DFT results

crystal, symmetry, case, functional, result
KSc4GeAs2Te2, R-3m, -, DFT (r2SCAN), bulk modulus B0 58 GPa
Ti3O4, "I4/mmm, No. 139", -, DFT (r2SCAN), bulk modulus B0 233 GPa
Mn35Sb2O40, P-1, -, r2SCAN+U, "largest atomic magnetic moment 4.24 μ_B; magnetization 0.07 T; lowest energy among non-FM spin configurations, referenced to FM -68 meV per magnetic atom"
Zr4KN5, "R-3m, No. 166", -, r2SCAN+rVV10, cell volume per atom 13 A^3/atom
NaAl2TaN4, R-3m, -, r2SCAN+rVV10, calculated Eg 1.2 eV
Co8Ge, "I4/mmm, No. 139", -, DFT (r2SCAN), density ρ 9.00 g/cm³; E_compound − E_competing phases 48 meV/atom; cohesive energy 4.61 eV atom⁻¹; DOS at EF 0.63 per eV per atom
VK2SbSe2S3, "Pm, No. 6", -, r2SCAN+rVV10, density ρ 3.23 g/cm³; E_compound − E_competing phases 30 meV/atom; cohesive energy 3.68 eV atom⁻¹
CdOHF, "P-3m1, No. 164", -, r2SCAN+rVV10, G-modulus 21 GPa; modulus of elasticity 56 GPa
ZnCaBa, "P4/nmm, No. 129", -, DFT (r2SCAN), calculated Eg 0.0 eV
NiPSe, Pbca, -, DFT (r2SCAN), density ρ 5.92 g/cm³; E_compound − E_competing phases 52 meV/atom; cohesive energy 3.85 eV atom⁻¹; DOS at EF 0.59 per eV per atom
In15Ba24SbP32, "P1, No. 1", -, DFT (r2SCAN), calculated Eg 0.9 eV
ScSbO4, "P-421m, No. 113", -, r2SCAN+rVV10, cell volume per atom 12 A^3/atom
AuPdFe2, "P4mm, No. 99", -, DFT (r2SCAN), density ρ 12.05 g/cm³; cohesive energy 4.25 eV atom⁻¹; DOS at EF 0.787 per eV per atom
GaZnMgS3Cl, "P21/m, No. 11", -, hybrid DFT (HSE06), cell volume per atom 22 A^3/atom
NbAlBa2O6, "P-3m1, No. 164", -, DFT (r2SCAN), bulk modulus B0 155 GPa
Be4SeS3, "Pmn21, No. 31", (2 3 0) face, DFT (r2SCAN), surface formation energy 0.6 J/m2
AlPdTe2, "I-42d, No. 122", -, r2SCAN+rVV10, density ρ 5.75 g/cm³; E_compound − E_competing phases 223 meV/atom; cohesive energy 3.61 eV atom⁻¹; DOS at EF 0.80 per eV per atom
Zn8B12O25, "P-43m, No. 215", -, r2SCAN+rVV10, calculated Eg 4.1 eV
AlFeLi2O4, "Pc, No. 7", "neutral O-site vacancy, O-rich growth conditions", r2SCAN+U, formation energy E_f 4.3 eV
thortveitite-type In2Si2O7, -, -, DD-r2SCANH with spin-orbit coupling, "smallest vertical gap relative to the band gap Eg, both from DD-r2SCANH 0.12 eV"
CuNi2CoTe8, P-3m1, -, r2SCAN+rVV10, cell volume per atom 23 A^3/atom
Na2La14Ge7Te8, R-3m, -, DFT (r2SCAN), formation energy per atom -1.4 eV atom⁻¹
Ti2TaMnCo4, P4/mmm, (112) surface, DFT (r2SCAN), surface formation energy 2.5 J/m2
Cu4Os2Ba2As3P2, "I4/mmm, No. 139", -, DFT (r2SCAN), bulk modulus B0 86 GPa
FeMnNaO4, "Pmmn, No. 59", "element: Na, temperature: 600, vacancies: 2", "PET-OMat corrected by r2SCAN, by classical dynamics", "log10 Na self-diffusivity (or upper limit) in MD simulations with a DFT-corrected force field at T = 600 K and 2% Na-site vacancy concentration -5.25 cm²/s; log Na-ion conductivity (or upper bound) at 600 K with 2% Na vacancies -0.47 log₁₀ of S/cm; Ea for Na diffusion (2% Na-site vacancies, DFT-corrected MLIP-MD) 0.25 eV"
Mn2Ge, P63/mmc, -, DFT (r2SCAN), average energy of a set of vacancies 0.43 eV
Zr12Li25CN23, "P1, No. 1", neutral N-site vacancy, DFT (r2SCAN), vacancy-induced change in total magnetic moment 0.00 μ_B
NaB4P5, "P-4m2, No. 115", -, hybrid DFT (HSE06), calculated lowest direct bandgap 2.55 eV
trirutile Al2TeO6, -, -, hybrid DFT (HSE06), calculated lowest direct bandgap 4.41 eV; density ρ 5.35 g/cm³; E_compound − E_competing phases -124 meV/atom
TaTi6Sc2N9, "P-31m, No. 162", (11-22) face, DFT (r2SCAN), surface formation energy 1.5 J/m2
TlTi6B11, "R3m, No. 160", -, DFT (r2SCAN), calculated Eg 0.0 eV
TiTaS, Pmmn, -, DFT (r2SCAN), formation energy per atom -1.0 eV atom⁻¹